lithiophilite (LiMnPO<sub>4</sub>)
functional: r2SCAN+U
remark: without LO-TO splitting
maximum zone-center phonon frequency (no LO-TO splitting): 1131 1/cm

Ca<sub>2</sub>V(HPO<sub>4</sub>)<sub>2</sub>(PO<sub>4</sub>)·H<sub>2</sub>O in C2/c, #15
functional: r2SCAN+U
remark: without LO-TO splitting
maximum zone-center phonon frequency (no LO-TO splitting): 3601 1/cm